{"formula": "beta-SiC", "case": "Re incorporated on the Si sublattice (ReSi)", "xc": "hybrid DFT (HSE06)", "closest rhenium–carbon distance, charge state +2 [Å]": 1.93, "Re off-site displacement, q = +2 [Å]": 0.00, "closest rhenium–carbon distance, charge state 0 [Å]": 1.97, "Re off-site displacement, q = 0 [Å]": 0.08}